First-principles data

[HSE06-D3(BJ)//r2SCAN+rVV10] α-cristobalite SiO₂(101) surface with a single-silanol density of 4.9 nm⁻², reaction O-WCl4* + H2O + H2O → O-WCl3(OH)* + HCl + H2O (co-reactant's ligand exchange; following O-H* + WCl5 → O-WCl4* + HCl; the grafted W is bonded to one O and one OH of the surface), 1.63 nm² slab cell (remark: r2SCAN+rVV10 missed its lab check on barriers; a higher saddle may lie on the way; a lower path may exist; the saddle may be that of another motion): activation barrier (from the adsorbed state) = 1.41 eV, transition-state energy (relative to the separated reactants) = -0.70 eV, reverse barrier (from an intermediate) = 0.99 eV, overall barrier (largest rise from any state to a later one, desorption included) = 2.17 eV